Computed values

hybrid DFT (HSE06) predicts that the point defect Pd_Zn in B4 zinc(II) oxide (charge +1, spin 3/2, about C3v symmetry, nucleus: Zn with 4 O at 1.95 to 2.01 Å, 3.3 Å from the atom with the most spin, mean of 6 alike) (remark: the isotropic part lacks core polarization) has an isotropic hyperfine coupling constant of ⁶⁷Zn of -1.95 MHz and an axial hyperfine parameter b(⁶⁷Zn) (where A∥ = a + 2b) of -0.31 MHz.